Computed values

Formula & Case & Functional & Remark & Energy change from the stoichiometric interface (relative to N2 at 0 K, uncorrected) [eV per N added] \\
\hline
a shorted capacitor of wurtzite Al0.67Sc0.33N (0001) between Ru(0001) electrodes & 8 cation planes thick, ordered alloy with zigzag chains of the rarer cation, hcp Ru strained to fit the film, abrupt single-domain model, with 1/3 N added for each outermost cation at its top interface, polarized away from the top interface & PBEsol on r2SCAN+rVV10 geometries & not checked against measurements; includes any change in the interface's reconstruction & 0.76 \\
short-circuited W(110)/wurtzite Al$_{0.67}$Sc$_{0.33}$N(0001)/W(110) capacitor & 8 cation planes thick, ordered alloy with zigzag chains of the rarer cation, bcc W strained to fit the film, abrupt single-domain model, with 1/3 N added for each outermost cation at its top interface, polarized away from the top interface & LDA on r2SCAN+rVV10 geometries & not checked against measurements; includes any change in the interface's reconstruction & -1.30 \\
a shorted capacitor of polar (Pca21) HfO2 (001) between W(110) electrodes & 8 cation planes thick, bcc W strained to fit the film, abrupt single-domain model, polarization counted from cubic fluorite, with 1/2 N added for each outermost cation at its top interface, polarized away from the top interface & LDA on r2SCAN+rVV10 geometries & not checked against measurements; includes any change in the interface's reconstruction & -2.51 \\
short-circuited IrO$_{2}$(100)/Pca2_1-Hf$_{0.5}$Zr$_{0.5}$O$_{2}$(001)/IrO$_{2}$(100) heterostructure with each electrode terminated by its O plane & 8 cation planes thick, ordered alloy, rutile IrO2 strained to fit the film, abrupt single-domain model, polarization counted from cubic fluorite, with 1/2 N added for each outermost cation at its top interface, polarized away from the top interface & r2SCAN+rVV10 & not checked against measurements; an electrode reconstructed; the reference film became distorted at an interface; includes any change in the interface's reconstruction & 2.00 \\
ferroelectric orthorhombic (Pca2_1) Hf$_{0.5}$Zr$_{0.5}$O$_{2}$(001) sandwiched between short-circuited Si-terminated CoSi$_{2}$(001) electrodes & 8 cation planes thick, ordered alloy, fluorite-type CoSi2 strained to fit the film, abrupt single-domain model, polarization counted from cubic fluorite, with 1/2 N added for each outermost cation at its top interface, polarized toward the top interface & PBEsol on r2SCAN+rVV10 geometries & not checked against measurements; the electrode is strained by up to 5.1%; includes any change in the interface's reconstruction & -0.70 \\